Formula & Symmetry & System & Functional & Remark & Electron band mass [m_e] & expt. \\
\hline
orthorhombic Si2GeO6 & C222, #21 & under biaxial strain of -2% in the (100) plane & PBE+D3(BJ) & - & 0.54 & - \\
hexagonal In2SeS & P-6m2, #187 & under biaxial strain of +1% in the (0001) plane & r²SCAN+D3(BJ) & - & 0.14 & - \\
monoclinic WTiO5 & Pm, #6 & - & DFT-PBEsol & - & 0.67 & - \\
rhombohedral Al3Sc4N7 & R3m, #160 & - & SCAN & - & 0.40 & - \\
orthorhombic zinc indium selenide & Aem2, #39 & - & PBE+D3(BJ) & - & 0.10 & - \\
rhombohedral SnMg2SiO6 & R3, #146 & +1.5% uniaxial deformation along [0001] & DFT-PBEsol & - & 0.37 & - \\
tetragonal Pb4MgSSe4 & I4mm, #107 & - & DFT-PBE & - & 0.24 & - \\
monoclinic Zn3CdS3Se & Pm, #6 & - & DFT-PBEsol & - & 0.14 & - \\
rhombohedral GaSc3O6 & R3, #146 & under biaxial strain of +3% in the (11-20) plane & DFT-PBEsol & - & 1.64 & - \\
monoclinic AlScYN3 & Cm, #8 & +3% uniaxial deformation along [010], cell otherwise fixed & DFT-PBEsol & doubtful & 0.30 & - \\
HfSeTe & - & two-dimensional (2D) nanosheet & DFT-PBE & doubtful: the gap is so narrow that the bands may be inverted & 0.37 & - \\
HfTiSi2O8 & Immm & - & RPBE & - & 0.79 & - \\
In2Ga4Se3S3 & - & sheet & r²SCAN+D3(BJ) & - & 0.25 & - \\
Bi2FeAlO6 & Pmm2 & +1% biaxial strain in the (001) plane & rev-vdW-DF2 & not the ground state; doubtful & 2.25 & - \\
monoclinic CrWO6 & Pm, #6 & - & LDA+U & - & 1.12 & - \\
rhombohedral AlInS3 & R3c, #161 & under biaxial strain of -2% in the (0001) plane & DFT-PBEsol & - & 0.15 & - \\
monoclinic sodium azide & C2/m, #12 & at 3 gigapascals & GLLB-SC & - & 1.39 & - \\
rhombohedral lithium metaarsenite & R-3m, #166 & - & PBE+D3(BJ) & - & 0.39 & - \\
monoclinic AlInCu2O4 & P2/m, #10 & - & DFT-PBE & - & 0.55 & - \\
SeI2 & P42/mnm & - & DFT (LDA) & doubtful: the gap is so narrow that the bands may be inverted & 0.33 & - \\
tetragonal PZT 50/50 & I4mm, #107 & under biaxial strain of -0.8% in the (001) plane & DFT (LDA) & doubtful & 0.78 & - \\
hexagonal AlGaIn2O6 & P-6m2, #187 & under biaxial strain of -0.75% in the (0001) plane & DFT-PBE & - & 0.23 & - \\
hexagonal tin dioxide & P6222, #180 & at 4 gigapascals & DFT-r2SCAN & - & 0.39 & SnO2 (P42/mnm) at ambient pressure: electron mass 0.3 m_e (density-of-states) \\
monoclinic Nb2ZnCdS7 & C2, #5 & - & optB88-vdW & doubtful & 1.29 & - \\
cubic InAgRbCsCl6 & F-43m, #216 & - & DFT-PBEsol & - & 0.26 & - \\
YScGaN3 & P3m1 & +0.75% biaxial strain in the (0001) plane & DFT-PBE & - & 0.38 & - \\
monoclinic AlInSc3N5 & Cm, #8 & biaxially strained by +3.6% in the (100) plane, cell otherwise fixed & DFT-PBE & - & 0.50 & - \\
orthorhombic Al8AsPSb6 & Amm2, #38 & - & DFT-r2SCAN & - & 0.24 & - \\
monoclinic Zn5HgTe6 & Cm, #8 & under biaxial strain of -2% in the (100) plane & DFT (LDA) & - & 0.06 & - \\
triclinic PdPtSe2S2 & P-1, #2 & -1% uniaxial deformation along [001] & rev-vdW-DF2 & doubtful: the gap is so narrow that the bands may be inverted & 0.80 & - \\
Al3B5N8 & Pmm2 & at 2 GPa & DFT (LDA) & - & 0.80 & - \\
orthorhombic HfYNO2 & Pmma, #51 & - & DFT-r2SCAN & - & 0.48 & - \\